Calculated properties

compound & case & functional & remark & pre-modification mean ICOHP of the back bonds to Mg that survive, at surface O that becomes bonded to 1 added H [eV] & final-state average ICOHP of the unbroken back bonds to Mg of surface O atoms having 1 added H neighbors [eV] \\
\hline
initially bare MgO(100) surface at HBr coverage of 0.7 nm⁻² & lateral cell area of 1.41 nm² & r2SCAN+rVV10 & from a provisional projection & -1.44 & -0.94 \\